NbWV2S8 (Imm2) by PBEsol => density of states within about 0.4 eV of the Fermi energy 0.621 states/eV per atom
Al4C5Zr2 (R-3m) by WC => density of states within about 0.4 eV of the Fermi energy 0.172 states/eV per atom
BiNbTe4 (P21/m), at 2 GPa by r2SCAN+D3(BJ) => density of states within about 0.4 eV of the Fermi energy 0.589 states/eV per atom
C3N3Nb4V2 (P3m1) by r2SCAN+rVV10+SOC => density of states within about 0.4 eV of the Fermi energy 0.487 states/eV per atom
AlRu3SiY (P63/mmc) by PW91 => density of states within about 0.4 eV of the Fermi energy 0.973 states/eV per atom
CdSnTe2 (Cmmm), shear strain of +1.5% between the [010] and [001] directions by LDA (remark: doubtful) => density of states within about 0.4 eV of the Fermi energy 0.214 states/eV per atom
AlBiGaInSb4 (Aem2) by r²SCAN => density of states within about 0.4 eV of the Fermi energy 0.197 states/eV per atom, relative energy vs. I-4 ordering -0.576 meV/atom
Mo2NbSe8W (Pmm2), biaxial ε∥ = +0.75%, (010) plane by LDA => density of states within about 0.4 eV of the Fermi energy 0.335 states/eV per atom
P3Ta2 (Pnma) by PBE => density of states within about 0.4 eV of the Fermi energy 0.419 states/eV per atom
Ru2PS2Br (P21), +2.25% biaxial strain in the (001) plane by r2SCAN+SOC (remark: doubtful: the average over energy may be far from the value at the Fermi level itself, and can even change the other way) => density of states within about 0.4 eV of the Fermi energy 0.186 states/eV per atom
HfZrSi3Ge (Cm), on the lattice of HfTiSi3Ge by optB88-vdW => density of states within about 0.4 eV of the Fermi energy 0.260 states/eV per atom
NbO4W (Pmn21), biaxial ε∥ = +3.6%, (001) plane by revPBE => density of states within about 0.4 eV of the Fermi energy 0.484 states/eV per atom